Simulation summary

HfSSe (Cm), nanosheet, 2-layer-thick film / HISS+SOC (remark: doubtful) / conduction band minimum below the vacuum level: 4.91 eV
Rb2ZrBr6 (Fm-3m), (111) surface, 12.3 Å film / r2SCAN+rVV10 / conduction band minimum below the vacuum level: 3.45 eV